Within optB88-vdW//rev-vdW-DF2, SiH4_ads + Br_ads → SiH3_ads + HBr_ads on the Si-terminated tetragonal MoSi2(112) surface pre-covered by 6.5 bromine atoms per square nanometre (surface cell area 1.24 nm²) (remark: the same calculation in rev-vdW-DF2 missed its lab check on clean surfaces' barriers; the layer has a lower arrangement that the search missed; the surface itself rearranges; the layer rearranges into a higher form than its reference, and a lower one may exist) is found to have an energy of the transition state less that on the clean surface, both relative to the gas of 1.29 eV. the reaction Rh(cod)(Cp)* → Rh(cyclo[CH2CH2CHCHCH2CHCHCH])(Cp)* + H* on Rh(211) precovered with 7.9 NH per nm² (1.78 nm² cell, cod: 1,5-cyclooctadiene) was studied in rev-vdW-DF2 (remark: this method missed its lab check on clean surfaces' barriers; it binds differently on the clean surface), where its energy of the transition state less that on the clean surface, both relative to the gas equals 2.96 eV. Within r2SCAN+rVV10//rev-vdW-DF2, dissociation of adsorbed Si2H6 into 2 SiH3* on Si-terminated Mo3Si(110) precovered with 3.0 CO nm⁻² (surface cell area 1.35 nm²) (remark: the same calculation in rev-vdW-DF2 missed its lab check on clean surfaces' barriers; the clean surface's value is doubtful) is found to have an energy of the transition state less that on the clean surface, both relative to the gas of 0.02 eV. Within rev-vdW-DF2, SiH4* → SiH3* + H* on Mo(321) precovered with 5.4 Si/nm² (surface cell area 1.11 nm²) (remark: this method missed its lab check on clean surfaces' barriers; the clean surface's value is doubtful) is found to have an energy of the transition state less that on the clean surface, both relative to the gas of 0.59 eV.